Simulation summary

initially clean Ir(100) after adsorption of 0.9 S atoms per nm², 1.18 nm² supercell by r²SCAN+rVV10 → average Bader charge on added S atoms coordinated to 4 Ir -0.33 e, mean S-Ir bond length for added sulfur bonded to 4 Ir 2.395 Å